Simulation summary

1. amorphous SiO₂ bearing 4.1 OH groups per square nanometer, C atom (in C16H41HfN4; bonded to 3 H and C; C-C 1.52 Å) of reacted Hf(NEt2)4 (turned into C16H41HfN4 (with H from the slab, on O)), coverage 0.34 per nm²: PBEsol ΔSCF on r2SCAN+rVV10 geometries (remark: its lab check passed, but had no case like this; one small patch, and a learned potential made the glass; the surface is metastable, as it has a lower form; other products may be lower) carbon 1s ionisation energy referred to the adsorbate-free surface's vacuum level after calibration against a single measured line 289.16 eV